1. Al_Hf at the 180° domain wall on (010) in polar orthorhombic Hf0.5Zr0.5O2 (space group Pca2_1), tetragonal pattern preserved, polar layers aligned, layered cation order alternating along c, ε = -1% biaxial ⊥ polar axis, q = -1, site (0, 0, 0) in the non-polar parent cell, 53 Å² of wall per defect: r²SCAN+rVV10 (remark: not checked against measurements; uncorrected for its images' field, which can attract the wall) abs(ΔE) between the two domains 0.000 eV
2. substitutional Si on the Hf site with a paired O vacancy at the 180° domain boundary on the (100) plane in polar Pca2₁ Hf0.5Zr0.5O2, wall reversing the tetragonal pattern but preserving polar-layer alignment, cations ordered in alternating c planes, one defect pair per 51 Å² of wall, overall charge 0, nonpolar parent-cell positions (0, 0, 0) and (0.25, -0.25, 0.25), oxygen site with 3-fold coordination: r²SCAN on r²SCAN+rVV10 geometries (remark: not checked against measurements; the defect partly reverses its neighbours) abs(ΔE) between the two domains 0.032 eV
3. vacancy of O at the head-to-tail 90° domain wall on (011) in polar orthorhombic (Pca21) HfO2, a twin that exchanges b and c, by the operation (a,c,b), charge 0, defect at (0.25, 0.75, 0.25) of the non-polar parent's cell, O site 3-fold in one domain and 4-fold in the other, one defect per 74 Å² of wall: HSE06 on r²SCAN+rVV10 geometries (remark: not checked against measurements) abs(ΔE) between the two domains 0.256 eV
4. Gd in place of Hf paired with a vacancy of O at the 180° domain wall on (100) in polar orthorhombic (Pca21) Hf0.5Zr0.5O2, with the tetragonal pattern reversed and the polar layers in register, cations ordered in planes that alternate along c, charge +1, defect at (0, 0, 0) and (0.25, -0.25, 0.25) of the non-polar parent's cell, 3-fold O site, one defect per 51 Å² of wall: LDA on r²SCAN+rVV10 geometries (remark: not checked against measurements; uncorrected for its images' field, which can attract the wall) abs(ΔE) between the two domains 0.008 eV